First-principles data

| Formula | Symmetry | Theory | Remark | ΔH_mix relative to ScAl4P5 (I-4) and ScAl4Sb5 (I-4) [meV/atom] |
|---|---|---|---|---|
| ScAl4Sb3P2 | P1 | HSE06 | doubtful: it includes the strain energy of another functional's geometry | 40.81 |